Calculated properties

r²SCAN gives Au4Sn in C2/m an elastic constant (C11) of 159 GPa, an elastic constant (C12) of 113 GPa, an elastic constant (C13) of 100 GPa, an elastic constant (C22) of 139 GPa, an elastic constant (C23) of 121 GPa and an elastic constant (C33) of 116 GPa.

r²SCAN gives lanthanum gallium germanide (La3Ga4Ge4) in P2/m, no. 10 an elastic constant (C44) of 57.6 GPa, an elastic constant (C55) of 51.4 GPa, an elastic constant (C66) of 57.7 GPa, an elastic constant (C15) of 0.0 GPa, an elastic constant (C25) of 11.5 GPa and an elastic constant (C35) of -6.2 GPa.

r²SCAN predicts that Eu3(BO3)2 in C2/c has an elastic constant (C46) of 6.5 GPa.

r²SCAN gives SrPd5 in P6/mmm an elastic constant (C11) of 170 GPa, an elastic constant (C12) of 85.0 GPa, an elastic constant (C13) of 91.0 GPa, an elastic constant (C33) of 224 GPa and an elastic constant (C44) of 52.6 GPa.